Task: estimate the PBE+D3(BJ) result for rhombohedral barium carbonate (BaCO3) (R3m, #160) (uniaxially strained by +1.5% along [0001]).
Answer: strain energy per atom 0.101 meV/atom and tension-positive uniaxial stress 0.351 GPa

Task: estimate the PET-OMAD-S (machine-learned potential) result for rock-salt ZrC (Fm-3m) (+1.5% biaxial strain in the (001) plane).
Answer: strain energy per atom 9.542 meV/atom and average in-plane stress (σ_xx + σ_yy)/2 (tensile > 0) 7.814 GPa

Task: estimate the PBE result for α-aluminum hydride (+1.5% (0001) biaxial strain, out-of-plane dimension fixed).
Answer: strain energy per atom 0.317 meV/atom and average in-plane stress (σ_xx + σ_yy)/2 (tensile > 0) 0.732 GPa

Task: estimate the LDA result for AlB2N3 (I-4m2) (+1% biaxial strain in the (100) plane).
Answer: strain energy per atom 3.318 meV/atom and average in-plane stress (σ_xx + σ_yy)/2 (tensile > 0) 7.842 GPa

Q: What does PBE+D3(BJ) give for zinc-blende AlAs (F-43m) (-1.5% biaxial strain in the (001) plane)?
A: The strain energy per atom is 3.628 meV/atom and the average in-plane stress (σ_xx + σ_yy)/2 (tensile > 0) is -1.711 GPa.

Q: What does PET-OMat-S (machine-learned potential) give for wurtzite gallium nitride (-0.8% biaxial strain parallel to (11-20))?
A: The strain energy per atom is 1.838 meV/atom and the average in-plane stress (σ_xx + σ_yy)/2 (tensile > 0) is -3.089 GPa.

Q: What does r2SCAN+rVV10 give for graphite (carbon) (P6_3/mmc, #194) (shear strain of +4.5% between the [1-100] and [11-20] directions)?
A: The strain energy per atom is 23.97 meV/atom and the shearing stress (τ) is 20.16 GPa.

Task: estimate the PBE result for ScInAlN3 (P3m1) (+3% uniaxial strain along [0001]).
Answer: strain energy per atom 11.93 meV/atom and tension-positive uniaxial stress 11.51 GPa

Task: estimate the PET-OMAD-S (machine-learned potential) result for trigonal Al3AsSb2 (P3m1, #156) (uniaxially strained by +3% along [0001]).
Answer: strain energy per atom 7.064 meV/atom and tension-positive uniaxial stress 2.805 GPa

Task: estimate the PET-OMat-S (machine-learned potential) result for cubic sodium telluride (Na2Te) (Fm-3m, #225) (uniaxially strained by -3% along [001]).
Answer: strain energy per atom 2.228 meV/atom and tension-positive uniaxial stress -0.765 GPa

Q: What does PET-MAD-S 1.6 (machine-learned potential) give for FeAs2 (Pnnm) (-3% uniaxial strain along [100])?
A: The strain energy per atom is 12.43 meV/atom and the tension-positive uniaxial stress is -8.783 GPa.

Task: estimate the GFN1-xTB (tight binding) result for InAlP2 (P-4m2) (+1.6% uniaxial strain along [110], other dimensions held).
Answer: strain energy per atom 1.835 meV/atom and tension-positive uniaxial stress 1.541 GPa

Task: estimate the rigid-ion Morse (force field) result for antifluorite lithium oxide (+2% biaxial strain parallel to (001)).
Answer: strain energy per atom 3.381 meV/atom and average in-plane stress (σ_xx + σ_yy)/2 (tensile > 0) 3.257 GPa

Q: What does PBE give for Mg2Si (Fm-3m) (+0.8% uniaxial strain along [111])?
A: The strain energy per atom is 0.443 meV/atom and the tension-positive uniaxial stress is 0.815 GPa.

Q: What does PET-OMat-S (machine-learned potential) give for rhombohedral ordered Sn0.5Ge0.5S0.5Se0.5 (R3m, #160) (+3% (0001) biaxial strain, out-of-plane dimension fixed)?
A: The strain energy per atom is 12.85 meV/atom and the average in-plane stress (σ_xx + σ_yy)/2 (tensile > 0) is 2.607 GPa.

Q: What does PET-OMAD-S (machine-learned potential) give for tetragonal AlBN2 (P-4m2, #115) (-1% biaxial strain parallel to (110))?
A: The strain energy per atom is 2.175 meV/atom and the average in-plane stress (σ_xx + σ_yy)/2 (tensile > 0) is -4.461 GPa.

Task: estimate the PET-MAD-S 1.6 (machine-learned potential) result for cubic MgCNi3 (Pm-3m, #221) (+1% biaxial strain parallel to (001)).
Answer: strain energy per atom 2.235 meV/atom and average in-plane stress (σ_xx + σ_yy)/2 (tensile > 0) 3.233 GPa

Q: What does r2SCAN+D3(BJ) give for rutile tin dioxide (-1.5% biaxial strain parallel to (001))?
A: The strain energy per atom is 6.269 meV/atom and the average in-plane stress (σ_xx + σ_yy)/2 (tensile > 0) is -5.253 GPa.

Task: estimate the PET-OMAD-S (machine-learned potential) result for tetragonal ordered Sc0.5In0.5N (P-4m2, #115) (-2% biaxial strain parallel to (001)).
Answer: strain energy per atom 5.474 meV/atom and average in-plane stress (σ_xx + σ_yy)/2 (tensile > 0) -3.013 GPa

Q: What does PBE give for PtS (P42/mmc) (-0.5% uniaxial strain along [001])?
A: The strain energy per atom is 0.287 meV/atom and the tension-positive uniaxial stress is -0.973 GPa.

Task: estimate the PW91 result for cubic potassium tantalate (KTaO3) (Pm-3m, #221) (+1% biaxial strain parallel to (001)).
Answer: strain energy per atom 3.493 meV/atom and average in-plane stress (σ_xx + σ_yy)/2 (tensile > 0) 4.423 GPa

Q: What does PET-MAD-S 1.6 (machine-learned potential) give for CuAu-ordered Ga0.5Al0.5N (P-4m2, #115) (+1% biaxial strain parallel to (001))?
A: The strain energy per atom is 1.902 meV/atom and the average in-plane stress (σ_xx + σ_yy)/2 (tensile > 0) is 2.761 GPa.

Task: estimate the PBEsol result for α′-Ag3In (Pm-3m) (-1.5% biaxial strain in the (001) plane) (remark: doubtful: the k-mesh, or the interpolation on it, may be too coarse).
Answer: strain energy per atom -0.860 meV/atom and average in-plane stress (σ_xx + σ_yy)/2 (tensile > 0) -0.380 GPa

Q: What does PBE give for B2 MgAg (Pm-3m) (+2.4% biaxial strain in the (110) plane, other dimensions held) (remark: doubtful)?
A: The strain energy per atom is 9.504 meV/atom.